Simulation summary

[ωB97X-D3(BJ)] gaseous ScHEt2⁺, doublet, cation of: diethylhydridoscandium: distance from the scandium centre to a ligand hydrogen atom = 1.777 angstrom, shortest Sc–C bond length (central atom to ligand) = 2.067 angstrom, maximum Sc–C distance (central atom to ligand) = 2.508 angstrom, angle C-Sc-C = 118 degrees, smallest C–Sc–H valence angle = 112 degrees, maximum bond angle θ(C-Sc-H) = 120 degrees
[ωB97X-D3(BJ)] gaseous ScH⁻, doublet, anion of: scandium monohydride: scandium–hydrogen distance = 1.977 angstrom
[ωB97X-D3(BJ)] gas-phase ligand exchange ScCp2Cl + AlH3 → ScHCp2 + AlH2Cl: Sc-H distance (new bond, first product) = 1.82 angstrom, Mayer's bond order for the new scandium-hydrogen bond in the first-listed product = 0.96, Hirshfeld charge q(Sc) in the first product = 0.40 e, newly formed Al–Cl bond distance in product 2 = 2.10 angstrom, Mayer's bond order for the new aluminum-chlorine bond in the second-listed product = 1.18, Hirshfeld (stockholder) charge on the second product's Al atom = 0.52 e
[ωB97X-D3(BJ)] exchange reaction ScCl3(g) + Si2H6(g) → ScHCl2(g) + SiH3SiH2Cl(g): Sc-H distance (new bond, first product) = 1.79 angstrom, Mayer's bond order for the new scandium-hydrogen bond in the first-listed product = 0.96, Hirshfeld charge q(Sc) in the first product = 0.71 e, newly formed Si–Cl bond distance in product 2 = 2.06 angstrom, Mayer's bond order for the new silicon-chlorine bond in the second-listed product = 1.11, Si Hirshfeld charge (reaction site, product 2) = 0.25 e